First-principles data

1. β-gallium(III) oxide, Al_Ga–Be_Ga, charge 0, spin 1/2, on the Ga site with 4 O at a mean 1.84 Å and the Ga site with 6 O at a mean 2.00 Å, about C1 symmetry, nucleus: O with 1 Be at 1.60 Å and 2 Ga at 1.83 to 1.94 Å, 2.7 Å from the atom with the most spin, the lower in isotropic coupling's size of 2 such: PBEsol on HSE06 geometries ¹⁷O isotropic hyperfine coupling constant -3.77 MHz, ¹⁷O dipolar hyperfine coupling T (A∥ = a_iso + 2T) -11.4 MHz, ¹⁷O quadrupolar coupling constant CQ 4.58 MHz, N↑ − N↓ in the atom's Voronoi cell 0.072 electrons
2. orthorhombic zirconium disilicide (Cmcm), vacancy-assisted Al migration, substitutional on the Si site, bound to V_Si, lattice parameters c < a < b: r2SCAN (remark: this method missed its lab check) activation energy of diffusion at a fixed vacancy concentration 1.43 eV
3. gaseous LaCp3, name: tris(cyclopentadienyl)lanthanum: binary-encounter-Bethe (BEB) theory on G0W0 levels//ωB97X-D3(BJ) (remark: not checked against measurements) electron-impact ionization rate constant (Maxwellian EEDF, Te = 2 eV) 2.4e-15 m³/s, electron-impact ionization rate constant (Maxwellian EEDF, Te = 3 eV) 1.5e-14 m³/s, electron-impact ionization rate constant (Maxwellian EEDF, Te = 5 eV) 7.5e-14 m³/s, electron-impact ionization rate constant (Maxwellian EEDF, Te = 10 eV) 3.4e-13 m³/s
4. low quartz (silicon dioxide), Hf_Si–Sn_Si, charge -1, spin 1/2, about C1 symmetry, nucleus: O with 1 Si at 1.59 Å and 1 Sn at 2.06 Å, 2.06 Å from the atom with the most spin: HSE06 (remark: a lower, rearranged state exists) ¹⁷O isotropic hyperfine coupling constant -96.5 MHz, ¹⁷O dipolar hyperfine coupling T (A∥ = a_iso + 2T) -28.9 MHz, ¹⁷O quadrupolar coupling constant CQ 4.07 MHz, asymmetry parameter η 0.51, N↑ − N↓ in the atom's Voronoi cell 0.173 electrons, l = 0 projected spin population in the atom's PAW sphere 0.012 electrons
5. aqueous-phase silicon–carbon bond oxidation of Si(OH)F2-CH3 (a model cluster for a low-dielectric-constant organosilicate) with H2O2 as the oxidant, reactants plus 3 explicit H2O, etchant conc. 1 M, multistep oxidative route: r²SCAN-D4/SMD//B3LYP-D4 (remark: this method missed its lab check; the change with temperature is unreliable) decadic logarithm of the Eyring–Polanyi rate per bond in s⁻¹ at 80 °C with etchant at 1 mol dm⁻³ -1.7
6. bare InP(110) following fluorine adsorption, 16.3 × 10¹⁴ cm⁻² F added, removal of one surface atom as PF3(g), in-plane supercell area: 1.47 nm2: HSE06//r²SCAN+rVV10 (remark: not checked against measurements; a rebuilt layer, which a real surface needn't reach; an upper bound) removal energy of the most easily removed site found, with surface species providing any ligands 0.99 eV
7. vacuum-separated Hf0.5Zr0.5O2 (101) slab containing 6 cation planes and constructed from the tetragonal structure (space group P42/nmc), indexed on a 3.6 × 3.6 × 5.2 Å cell, Hf and Zr in alternate planes, with 2 H2O taken up on each face, doped with 1 Ti for Hf per 45 Å² cell, dopants in the outermost cation layer at the face with the higher vacuum level before doping: r²SCAN+rVV10 (remark: this method missed its lab check; the doped film is only metastable with the dopants in the middle) segregation energy relative to the slab center (negative = favorable) -0.232 eV per Ti
8. non-crystalline In–Ga–Zn oxide with [In]:[Ga]:[Zn] = 1:1:4, O atom (bonded to 1 In, 1 Ga and 2 Zn; 3.64 Å from the defect) at an O vacancy (charge +2; the missing O was bonded to 1 In, 1 Ga and 2 Zn; nearest metals Zn at 2.1 Å, Zn at 2.3 Å, Ga at 2.3 Å, In at 2.6 Å and Ga at 2.9 Å): LAK on r²SCAN geometries (remark: such values missed their lab check; a learned potential made the glass; the sign means little, as η is near 1) C_Q(¹⁷O) 2.25 MHz
9. non-crystalline In–Ga–Zn oxide with [In]:[Ga]:[Zn] = 1:3:2, O atom (bonded to 2 In and 1 Ga; 3.66 Å from the defect) at interstitial H (charge -1; as a hydroxyl; nearest metals Ga at 2.4 Å, Zn at 2.4 Å, In at 2.7 Å, Ga at 3.0 Å and Ga at 3.0 Å): r2SCAN (remark: not checked against measurements; a learned potential made the glass; metals trap two of the electrons, and in HSE06 such forms are almost never as stable as charge +1; without the cell's charged background, about 0.2 eV higher per unit of positive charge; with the core hole its sign may differ) initial-state O 1s binding energy relative to the average for oxygen in the defect-free film -0.54 eV, O 1s BE shift (initial state only, same atom, defective minus pristine) -0.37 eV
10. cubic In3AlAs4 (P-43m), Pt_In, ordered compound, μi set to the pure elements: HSE06 (remark: a hybrid suits this metal reservoir poorly; not checked against measurements) defect formation energy at mid-gap 1.56 eV, ground-state defect charge for EF − EV = Eg/2 0.00 e, defect formation energy of the +1 charge state for EF at the valence band edge 1.34 eV, defect formation energy of the 0 charge state for EF at the valence band edge 1.56 eV, defect formation energy of the -1 charge state for EF at the valence band edge 2.19 eV
11. non-crystalline In–Ga–Zn oxide with [In]:[Ga]:[Zn] = 3:2:1, In atom (bonded to 5 O at 2.09 to 2.21 Å), pristine, quenched model 8: HSE06 on r²SCAN geometries (remark: such values missed their lab check, which had only other elements; a learned potential made the glass) ¹¹⁵In NQCC (C_Q) -134 MHz
12. ZrN(100) from a bare start, with 4.8 N per nm² substituted, each by 3 F, reaction N(surface) + 3/2 F2(g) → 3 F(surface) + 1/2 N2(g), in-plane supercell area: 0.84 nm2: RPBE//r²SCAN+rVV10 (remark: not checked against measurements; a rebuilt layer, which a real surface needn't reach; its electronic state is in doubt) integral reaction energy at this coverage, averaged from zero coverage -10.73 eV
13. wurtzite gallium(III) nitride (P63mc), Ca_Ga–H_i, lowest-energy configuration for each charge state: HSE06 (remark: a charge isn't stable at this strain; not checked against measurements) ΔE_form (-2% biaxial strain, (001) plane, q = +1, EF at VBM) 611 meV, ΔE_form (+2% biaxial strain, (001) plane, q = +1, EF at VBM) -499 meV
14. AlH3(N(CH3)3) adsorbed on Al-terminated RuAl(100) precovered with 1.9 chd per nm², 1.61 nm² cell, chd: 1,3-cyclohexadiene: r²SCAN+rVV10//rev-vdW-DF2 (remark: the same calculation in rev-vdW-DF2 missed its lab check on clean surfaces; the clean surface's cell may differ in width) adsorption energy penalty vs. the clean surface (positive = weaker binding) -0.19 eV
15. a-GaZnO (Ga:Zn = 5:1), O atom (bonded to 3 Ga at 1.85 to 1.89 Å) (the 2nd highest in coupling of 3 such), pristine, quenched model 6: r2SCAN (remark: such values missed their lab check; a learned potential made the glass) C_Q(¹⁷O) 5.34 MHz, electric field gradient asymmetry parameter 0.36
16. electron-impact ionization of the gaseous tetrahydrofuran adduct of W(CO)4 yielding the THF cation, neutral W(CO)4 and 2 electrons, thf: tetrahydrofuran: PBE0-D3(BJ)//ωB97X-D3(BJ) (remark: not checked against measurements) minimum energy thermochemically required for the reaction at 0 K 10.58 eV